First-principles data

We ran r2SCAN on an O atom (bonded to 2 Ga and 1 Zn; 2.59 Å from the defect) at an O vacancy with one H 2.1 Å away (charge -1; as H on metal; the missing O was bonded to 3 Ga; the metals nearest to the vacant site are Ga at 1.5 Å, Ga at 1.7 Å, Ga at 2.5 Å, Ga at 3.5 Å and Zn at 3.5 Å) in non-crystalline Ga-Zn oxide of metal composition Ga:Zn = 5:1 (remark: not checked against measurements; a learned potential made the glass; metals trap two of the electrons; without the cell's charged background, about 0.2 eV higher per unit of positive charge; with the core hole its sign may differ) and found that its O 1s binding energy shift in the initial-state approximation, relative to the O mean in the pristine film is -0.31 eV and its initial-state chemical shift of the O 1s XPS binding energy from the same atom's defect-free value is -0.11 eV.
When an O atom (bonded to 1 In, 2 Ga and 1 Zn; 3.38 Å from the defect) at an O vacancy with one H 4.1 Å away (charge -1; as H on metal; the missing O was bonded to 2 Ga and 1 Zn; the metals nearest to the vacant site are In at 2.0 Å, In at 2.1 Å, In at 2.4 Å, Ga at 2.8 Å and Ga at 3.5 Å) in amorphous InGaZnO4 is calculated with r2SCAN (remark: not checked against measurements; a learned potential made the glass; it may ionize in a larger cell; metals trap two of the electrons, and in HSE06 such forms are almost never as stable as charge +1; without the cell's charged background, about 0.2 eV higher per unit of positive charge; with the core hole its sign may differ), the O 1s binding energy shift in the initial-state approximation, relative to the O mean in the pristine film is 0.49 eV and the initial-state chemical shift of the O 1s XPS binding energy from the same atom's defect-free value is -0.27 eV.
We ran r2SCAN on an O atom (bonded to 3 In and 1 Zn; 3.98 Å from the defect) at interstitial H (charge +1; as a hydroxyl; nearest metals In at 2.5 Å, In at 2.6 Å, In at 2.7 Å, Ga at 2.7 Å and Zn at 3.0 Å) in amorphous In-Ga-Zn oxide (In:Ga:Zn = 5:1:6) (remark: not checked against measurements; a learned potential made the glass; without the cell's charged background, about 0.2 eV higher per unit of positive charge; with the core hole its sign may differ) and found that its O 1s binding energy shift in the initial-state approximation, relative to the O mean in the pristine film is 0.04 eV and its initial-state chemical shift of the O 1s XPS binding energy from the same atom's defect-free value is -0.11 eV.
We ran r2SCAN on an O atom (bonded to 3 Ga; 3.85 Å from the defect) at interstitial H (charge -1; as a hydroxyl; nearest metals Ga at 2.4 Å, Zn at 2.6 Å, Zn at 2.7 Å, Zn at 2.8 Å and Zn at 2.8 Å) in non-crystalline Ga-Zn oxide of metal composition Ga:Zn = 1:5 (remark: not checked against measurements; a learned potential made the glass; metals trap two of the electrons, and in HSE06 such forms are almost never as stable as charge +1; includes a lasting rearrangement of the glass; without the cell's charged background, about 0.2 eV higher per unit of positive charge; with the core hole its sign may differ) and found that its O 1s binding energy shift in the initial-state approximation, relative to the O mean in the pristine film is 0.37 eV and its initial-state chemical shift of the O 1s XPS binding energy from the same atom's defect-free value is 0.04 eV.